## RhAcH6 in R-3m, -1% equibiaxial strain in (0001)
PET-OMat-S+D3(BJ) (machine-learned potential) results
mean in-plane stress, positive in tension: -1.539 GPa

## Sb2S2Se in R-3m, -0.75% biaxial strain in the (0001) plane
optB86b-vdW results
mean in-plane stress, positive in tension: -0.749 GPa

## HfBi2CaO6 in R3, (0001)-plane biaxial strain: -3.6%, cell clamped out of plane
PBEsol results
mean in-plane stress, positive in tension: -13.23 GPa

## PtSnTiS6 in R3, (0001)-plane biaxial strain: +2.4%, cell clamped out of plane
rVV10 results
mean in-plane stress, positive in tension: 3.165 GPa